Compound	Symmetry	System	Theory	ΔH$_f$ [eV atom⁻¹]	measured
Tl$_7$AgTi$_8$W$_8$O$_{40}$F$_8$	Cm	-	HSEsol	-2.43	-
Y$_{12}$Co$_5$Hg	Immm	-	r2SCAN meta-GGA	-0.14	-
InZr2Te4	P-3m1	-	r2SCAN+rVV10	-0.87	-
Sc$_5$SbSe$_5$	C2/m	-	r2SCAN meta-GGA	-1.76	-
wurtzite-stannite Cu2ZnGeS4	Pmn21	-	r2SCAN+rVV10	-0.56	-
Ga$_2$As$_2$Te$_5$	P$\bar{3}$m1	-	rev-vdW-DF2	-0.09	-
Ti$_8$O$_9$	C2/m	no spin	r2SCAN meta-GGA	-2.76	-
Ba$_2$SrUO$_6$	Fm$\bar{3}$m	-	r2SCAN meta-GGA	-3.27	Ba2SrUO6 (perovskite type): formation enthalpy -3257.3 kJ/mol (298.15 K, solution calorimetry)
Ca$_3$Bi$_2$O	Cmcm	-	r2SCAN meta-GGA	-1.67	-
cesium hexafluoroniobate	R$\bar{3}$	-	r2SCAN meta-GGA	-3.43	-
Hf$_5$TaC$_4$	C2/m	-	r2SCAN meta-GGA	-0.82	-
PrNi$_3$	R$\bar{3}$m	-	r2SCAN meta-GGA	-0.23	-